Calculated properties

Task: estimate the DFT-PBEsol result for ordered Cd0.5Zn0.5S [Cm].
Answer: volume 21.9 Å³ per atom

Task: estimate the DFT-PBE result for GeSn2N4 [I-42d] (4 GPa).
Answer: volume 12.8 Å³ per atom

Q: What does DFT-PBEsol give for Mg4CePtAg2 [R-3m] (-1% uniaxial strain along [11-20])?
A: The volume is 20.4 Å³ per atom.

Task: estimate the DFT (r2SCAN) result for Cd3Pb3S2Se4 [P4mm] (-1.6% biaxial strain parallel to (110)).
Answer: volume 25.0 Å³ per atom

Q: What does DFT-PBEsol give for FeLaSi [P4/nmm] (uniaxial [001] strain of -4.5%)?
A: The volume is 18.6 Å³ per atom.

Task: estimate the DFT-PBEsol result for InSc2Y3N6 [P2/m] (uniaxial [100] strain of -0.75%).
Answer: volume 13.0 Å³ per atom

Task: estimate the PET-MAD-S 1.6 (machine-learned potential) result for Cu3Ni [I4/mmm] (+2% uniaxial strain along [100]).
Answer: volume 11.2 Å³ per atom

Task: estimate the PET-OMat-S (machine-learned potential) result for ordered Hf0.5Ti0.5Si2 [F222].
Answer: volume 15.3 Å³ per atom